DFT results

We ran r²SCAN+rVV10 on the (11-20) surface of Pb3Se2Te [P-3m1] (6.6 Å film) (remark: doubtful: it includes the strain energy of another functional's geometry) and found that its surface energy is 0.67 J m-2.

We ran SevenNet-0 (machine-learned potential) on the (11-20) surface of Au2GeSb [R-3m] (7.9 Å film) and found that its surface energy is 0.18 J m-2.

When the (10-10) surface of NiAs-type cobalt(II) sulfide [P63/mmc] (8.6 Å film) is calculated with r2SCAN, the surface energy is 0.71 J m-2.

When the (11-20) surface of KNaCu2Te2 [P-3m1] (4.4 Å film) is calculated with LDA (remark: doubtful: it includes the strain energy of another functional's geometry), the surface energy is 0.50 J m-2.

When the (100) surface of AlMn2Si [I4/mmm] (7.5 Å film) is calculated with SOGGA (remark: doubtful: it includes the strain energy of another functional's geometry), the surface energy is 2.22 J m-2.

When the (110) surface of CrRh4Ti5 [P4/mmm] (8.4 Å film) is calculated with PBEsol, the surface energy is 2.27 J m-2.

We ran r2SCAN on the (010) surface of CoGa2Mg [P21/c] (7.1 Å film) and found that its surface energy is 1.57 J m-2.

We ran HSE06 on the (11-20) surface of ordered Ba0.5Sr0.5F [R-3m] (8.8 Å film) (remark: doubtful: it includes the strain energy of another functional's geometry) and found that its surface energy is 0.35 J m-2.

When the (10-11) surface of TiNi6Ge6 [P6/mmm] (3.8 Å film) is calculated with r2SCAN (remark: doubtful: it includes the strain energy of another functional's geometry), the surface energy is 1.35 J m-2.

When the (010) surface of ScNbO4 [C2/c] (5.2 Å film) is calculated with PBEsol (remark: doubtful: the cells may differ in a second way, such as a distortion that only some of them made, so their differences needn't come from the stated change), the surface energy is 1.06 J m-2.

We ran PBEsol on the (100) surface of BaSiTe3 [P-1] (5.6 Å film) and found that its surface energy is 0.12 J m-2.

When the (100) surface of BaCuBiAs [P4/nmm] (8.7 Å film) is calculated with HSE06 (remark: doubtful: it includes the strain energy of another functional's geometry), the surface energy is 0.42 J m-2.

When the (110) surface of AlCrFeHf [F-43m] (4.3 Å film) is calculated with mBEEF (remark: doubtful: it includes the strain energy of another functional's geometry), the surface energy is 2.18 J m-2.

When the (001) surface of FeGeHf [P4/nmm] (6.2 Å film) is calculated with LDA (remark: doubtful: it includes the strain energy of another functional's geometry), the surface energy is 1.25 J m-2.

When the (010) surface of Al2Ga3P2Sb3 [Cm] (4.1 Å film) is calculated with PBEsol+D3(BJ) (remark: doubtful: it includes the strain energy of another functional's geometry), the surface energy is 0.82 J m-2.

When the (010) surface of HfNbN2 [Pbcm] (10.5 Å film) is calculated with HISS+SOC (remark: doubtful: it includes the strain energy of another functional's geometry), the surface energy is 2.17 J m-2.